DFT results

Q: What does MACE-MPA-0 (machine-learned potential) give for L12 TaCo3 [Pm-3m] (at 5 GPa)?
A: The enthalpy with the R3̄m phase taken as zero is -5.21 meV per atom.